Simulation summary

PBEsol predicts that a neutral C vacancy (next to 4 Hf and 2 Zr) in Hf5ZrC6 (C2/m) (24-atom cell, from the pure elements) has a formation energy of 1.49 eV.
optB88-vdW predicts that a neutral Li interstitial in K6MgO4 (P63mc) (44-atom cell, from the pure elements) (remark: doubtful: it includes the strain energy of another functional's geometry) has a formation energy of 1.16 eV.
PET-MAD-S 1.6 (machine-learned potential) gives a neutral In vacancy (site 1 of 2) in In2GaSb3 (P3m1) (24-atom cell, from the pure elements) a formation energy of 2.63 eV.
PBEsol gives a neutral O vacancy (site 2 of 2) in Mg2AlNbO6 (R3) (40-atom cell, from the pure elements) (remark: doubtful: it includes the strain energy of another functional's geometry) a formation energy of 6.49 eV.
SCAN gives a neutral In antisite on the As site (InAs) (site 2 of 2) in In$_5$NP$_2$As$_2$ (Cm) (30-atom cell, from the pure elements) (remark: doubtful: it includes the strain energy of another functional's geometry) a formation energy of 1.83 eV.
PBEsol predicts that neutral interstitial Li ($\mathrm{Li_{i}}$) in NiCoO$_3$ (R-3) (40-atom cell, from the pure elements) has a formation energy of -1.73 eV.
r2SCAN predicts that a neutral Si monovacancy (VSi) in ordered Ge$_{0.5}$Si$_{0.5}$O$_2$ (I-4) (30-atom cell, from the pure elements) has a formation energy of 12.83 eV.
LDA gives a neutral As antisite on the Ga site (AsGa) in ordered In$_{0.75}$Ga$_{0.25}$P$_{0.25}$As$_{0.75}$ (R3m) (32-atom cell, from the pure elements) (remark: doubtful: it includes the strain energy of another functional's geometry) a formation energy of 1.48 eV.
SevenNet-0 (machine-learned potential) predicts that a neutral Sc monovacancy (VSc) (site 1 of 2) in Al$_2$Sc$_2$YN$_5$ (R3m) (40-atom cell, from the pure elements) has a formation energy of 7.82 eV.
SevenNet-0+D3(BJ) (machine-learned potential) gives neutral interstitial O ($\mathrm{O_{i}}$) in HfGeSi$_4$N$_8$ (I-4) (28-atom cell, from the pure elements) a formation energy of 0.56 eV.
r2SCAN gives neutral interstitial H ($\mathrm{H_{i}}$) in CaF$_2$ (calcium fluoride) (I4/mmm) (under +1.5% of biaxial strain in the (001) plane, 24-atom cell, Ca-rich) (remark: doubtful: it includes the strain energy of another functional's geometry) a formation energy of 2.49 eV.
optB88-vdW gives the neutral Rh self-interstitial ($\mathrm{Rh_{i}}$) in Rh$_2$As (Fm-3m) (24-atom cell, As-rich) (remark: doubtful: it includes the strain energy of another functional's geometry) a formation energy of 3.29 eV.
PBEsol predicts that a neutral N-on-Se antisite in ZnN2H4Se (P21) (32-atom cell, from the pure elements) has a formation energy of 3.49 eV.
PBEsol predicts that a neutral P antisite on the As site (PAs) in ordered TaAs$_{0.5}$P$_{0.5}$ (Imm2) (36-atom cell, from the pure elements) has a formation energy of -0.81 eV.
RPBE predicts that a neutral Te monovacancy (VTe) (3-fold site) in a sheet of Sb$_2$Te$_3$ (antimony telluride) (under -2% of biaxial strain in its plane, 45-atom cell, Sb-rich) (remark: doubtful: it includes the strain energy of another functional's geometry) has a formation energy of 0.92 eV.
PBEsol gives a neutral O monovacancy (VO) (site 1 of 4) in ordered YTa$_{0.5}$Nb$_{0.5}$O$_4$ (C2) (24-atom cell, from the pure elements) a formation energy of 5.89 eV.
PBE gives a neutral P monovacancy (VP) in ordered In$_{0.5}$Ga$_{0.5}$P$_{0.5}$Sb$_{0.5}$ (P3m1) (36-atom cell, from the pure elements) a formation energy of 0.48 eV.
RPBE predicts that a neutral Ag-on-In antisite in chalcopyrite AgInSe2 (I-42d) (32-atom cell, from the pure elements) (remark: doubtful: it includes the strain energy of another functional's geometry) has a formation energy of 1.87 eV.
LDA predicts that a neutral Al monovacancy (VAl) (site 2 of 3) in ordered Ga$_{0.25}$Al$_{0.75}$N (P3m1) (32-atom cell, from the pure elements) has a formation energy of 9.98 eV.
SevenNet-l3i5+D3(BJ) (machine-learned potential) predicts that a neutral Li interstitial in trigonal Se (P3221) (27-atom cell, from the pure elements) has a formation energy of -1.43 eV.
optB86b-vdW predicts that a neutral Li interstitial in open-framework Si (Si24) (Cmcm) (36-atom cell, from the pure elements) (remark: doubtful: it includes the strain energy of another functional's geometry) has a formation energy of -0.31 eV.
SevenNet-0 (machine-learned potential) gives a neutral O interstitial in B2AsSb (P-4m2) (32-atom cell, from the pure elements) a formation energy of -1.18 eV.
rSCAN gives a neutral Sb monovacancy (VSb) (site 1 of 4) in ordered Sb$_2$Se$_{1.5}$Te$_{1.5}$ (P1) (30-atom cell, from the pure elements) (remark: doubtful: it includes the strain energy of another functional's geometry) a formation energy of 1.09 eV.
PBEsol gives a neutral Se interstitial in SnSSe (I41md) (24-atom cell, from the pure elements) a formation energy of 1.10 eV.
PBE+D3 predicts that a neutral S antisite on the Al site (SAl) (next to 1 Al and 3 Se) in ordered AlSe$_{0.5}$S$_{0.5}$ (P-6m2) (72-atom cell, from the pure elements) (remark: doubtful: it includes the strain energy of another functional's geometry) has a formation energy of 2.26 eV.
r2SCAN predicts that a neutral C monovacancy ($\mathrm{v_{C}}$) (next to 1 Cr, 3 Ti and 2 V) in CrVTi$_4$C$_4$ (C2/m) (30-atom cell, from the pure elements) (remark: doubtful: it includes the strain energy of another functional's geometry) has a formation energy of 1.81 eV.
PBEsol predicts that a neutral N vacancy (next to 3 Al) in Al3V3N8 (P-6) (28-atom cell, from the pure elements) (remark: doubtful) has a formation energy of 2.39 eV.
SevenNet-0 (machine-learned potential) predicts that a neutral La monovacancy (VLa) in Al$_2$YLaO$_6$ (R32) (40-atom cell, from the pure elements) has a formation energy of 11.85 eV.
r2SCAN gives neutral interstitial C ($\mathrm{C_{i}}$) in CuAl$_2$ (C2/m) (36-atom cell, Al-rich) (remark: doubtful: it includes the strain energy of another functional's geometry) a formation energy of 1.17 eV.
r2SCAN predicts that a neutral P vacancy (next to 3 Al and 1 Ga) in GaAlP2 (P3m1) (36-atom cell, from the pure elements) (remark: doubtful: it includes the strain energy of another functional's geometry) has a formation energy of 4.62 eV.
PET-OMat-S (machine-learned potential) predicts that a neutral Ga monovacancy (VGa) (site 1 of 4) in ordered Ga$_{0.8}$Al$_{0.2}$As$_{0.4}$Sb$_{0.6}$ (R3m) (30-atom cell, from the pure elements) has a formation energy of 2.52 eV.
PET-MAD-S 1.6 (machine-learned potential) gives a neutral Se vacancy in PtSeTe (P3m1) (27-atom cell, from the pure elements) (remark: doubtful: it includes the strain energy of another functional's geometry) a formation energy of 1.67 eV.